Computed values

Formula  Symmetry  Case  Method  Remark  Result
β-silver metavanadate  Cm  substitutional F impurity at the O site (F$_{\mathrm{O}}$), 2a site at (0.29, 0, 0.62)  r²SCAN with HSE06 band edges  further charges may be stable  emission linewidth at 300 K for hole capture by the 0 charge state 0.51 eV
Ba5SiO4Br6  C2/c  (12-1) surface, ending in Si over BaOBr2  r²SCAN+rVV10  -  surface energy 0.6 J m⁻²